{"compound": "(100) Ag2 Al2 La1 surface", "space_group": "No. 129", "system": "t_film = 6.6 Å", "method": "GAM", "density of states within about 0.2 eV of the Fermi level [states/eV per atom]": 0.880}
{"compound": "(100) B2 C1 S3 Zr6 surface", "space_group": "No. 12", "system": "t_film = 7.5 Å", "method": "PBEsol", "remark": "doubtful", "density of states within about 0.2 eV of the Fermi level [states/eV per atom]": 0.315}
{"compound": "(100) Au1 Sb2 Sn1 surface", "space_group": "No. 65", "system": "t_film = 5.9 Å", "method": "vdW-DF3-opt2", "remark": "doubtful", "density of states within about 0.2 eV of the Fermi level [states/eV per atom]": 0.516}
{"compound": "La2Ir", "space_group": "P-3m1", "system": "(10-10) surface, 7.3 Å film", "method": "r2SCAN+SOC", "density of states within about 0.2 eV of the Fermi level [states/eV per atom]": 1.215}
{"compound": "Sr3RuC4", "space_group": "C2/m", "method": "HSE06", "density of states within about 0.2 eV of the Fermi level [states/eV per atom]": 0.086}
{"compound": "(010) Bi3 S3 Se1 surface", "space_group": "No. 11", "system": "t_film = 3.8 Å", "method": "PBEsol", "remark": "doubtful", "density of states within about 0.2 eV of the Fermi level [states/eV per atom]": 0.312}
{"compound": "Sc2AlN3", "system": "(100) film, about 11 Å thick ({211} on the underlying cubic axes), with In for the outermost Sc", "method": "LDA", "density of states within about 0.2 eV of the Fermi level [states/eV per atom]": 0.442}
{"compound": "(100) Co1 Rh1 surface", "space_group": "No. 141", "system": "t_film = 3.6 Å", "method": "r2SCAN", "density of states within about 0.2 eV of the Fermi level [states/eV per atom]": 0.883, "spin polarisation near the Fermi level [%]": -52.24, "largest spin moment on one atom [μB]": 2.210}
{"compound": "Ca1 Hg1", "system": "(110) slab, approx. thickness 10 Å, Cd instead of the outermost Hg", "method": "PBEsol", "density of states within about 0.2 eV of the Fermi level [states/eV per atom]": 0.767}
{"compound": "(001) Nb1 Ta10 surface", "space_group": "No. 12", "system": "t_film = 7.1 Å", "method": "SG4", "density of states within about 0.2 eV of the Fermi level [states/eV per atom]": 1.021}
{"compound": "(010) Mg1 Pt2 Si2 surface", "space_group": "No. 12", "system": "t_film = 6.8 Å", "method": "HSE06", "density of states within about 0.2 eV of the Fermi level [states/eV per atom]": 0.346}
{"compound": "Cu4 Pd5 V1", "space_group": "No. 123", "method": "PBEsol", "density of states within about 0.2 eV of the Fermi level [states/eV per atom]": 0.584, "spin polarisation near the Fermi level [%]": 22.42, "elastic constant C11 [GPa]": 188.6, "elastic constant C12 [GPa]": 190.6, "elastic constant C13 [GPa]": 180.0, "elastic constant C33 [GPa]": 213.8}